{"formula": "Mn3Pt7Au2", "sg": "C2221", "case": "(001) surface", "xc": "DFT-r2SCAN", "work function Φ [eV]": 5.15}
{"formula": "Hf3Cd2N2", "sg": "R-3m", "case": "(0001) surface", "xc": "DFT-r2SCAN", "work function Φ [eV]": 4.25}